Crystal  Symmetry  Case  Method  Result
Cu2RhTiO6  P21  -  r²SCAN  E$_{f}$ -1.53 eV/atom
Fe7Sn  Im-3m  -  r²SCAN  net magnetic moment μ 2.28 Bohr magnetons per atom
orthorhombic NaLi$_{3}$Hg$_{2}$O$_{4}$  C222  -  r²SCAN  E$_{f}$ -1.37 eV/atom
orthorhombic CaZn$_{2}$O$_{3}$  Pnma  -  r²SCAN  crystallographic density D$_{x}$ 4.78 g/cm^3; E$_{compound}$ − E$_{competing}$ phases 119 meV/atom; E$_{coh}$ per atom 4.30 eV/atom
Ba2Ir2S5  P3  -  r²SCAN  mean atomic volume 24.9 A^3/atom
triclinic CsCd$_{4}$Fe$_{5}$S$_{12}$  P1  -  HSE  calculated minimum vertical gap between the valence and conduction bands 2.16 eV
tetragonal LiFe$_{2}$Ga$_{4}$  P4/mmm  (111) surface plane  r²SCAN  surface energy σ 1.32 J/m^2
monoclinic LaNb$_{3}$Ga$_{2}$B$_{4}$  C2/m  -  r²SCAN  crystallographic density D$_{x}$ 6.72 g/cm^3; E$_{compound}$ − E$_{competing}$ phases 122 meV/atom; E$_{coh}$ per atom 6.08 eV/atom; DOS(E$_{F}$) 0.55 per eV per atom
tetragonal Al$_{2}$GeSb$_{2}$  P4/nmm  -  r2SCAN+rVV10  crystallographic density D$_{x}$ 4.90 g/cm^3; E$_{compound}$ − E$_{competing}$ phases 261 meV/atom; E$_{coh}$ per atom 3.36 eV/atom; DOS(E$_{F}$) 0.25 per eV per atom
rhombohedral Zn$_{3}$MoO$_{6}$  R3  -  AFQMC on cohesion (with the RPA's size correction)  cohesive energy from auxiliary-field quantum Monte Carlo 4.46 eV/atom; proportion of the cohesion energy arising from correlation effects 52 %
tetragonal Sc$_{3}$TiMnP$_{5}$  P4/nmm  -  r2SCAN+rVV10  E$_{f}$ -1.29 eV/atom
Fe4Al5  P4/m  -  r²SCAN  E$_{f}$ -0.19 eV/atom
C15 ZrNi$_{2}$  -  -  r²SCAN  E$_{f}$ -0.39 eV/atom
Zn3MnVN4  Cm  -  r²SCAN  maximum local magnetic moment 3.65 μ_B; magnetization 0.00 T; spin polarization ratio at the Fermi energy (absolute value) 0.00 %; energy of the lowest non-ferromagnetic order relative to the ferromagnetic state -132 meV per magnetic atom
triclinic Zn$_{2}$OTe  P1  -  r2SCAN+rVV10  crystallographic density D$_{x}$ 5.59 g/cm^3; E$_{compound}$ − E$_{competing}$ phases 147 meV/atom; E$_{coh}$ per atom 3.13 eV/atom; DOS(E$_{F}$) 0.17 per eV per atom
tetragonal SrCu$_{2}$Sn$_{2}$Bi$_{4}$  P4/mmm  -  r²SCAN  crystallographic density D$_{x}$ 8.41 g/cm^3; E$_{compound}$ − E$_{competing}$ phases 186 meV/atom; E$_{coh}$ per atom 2.85 eV/atom; DOS(E$_{F}$) 0.48 per eV per atom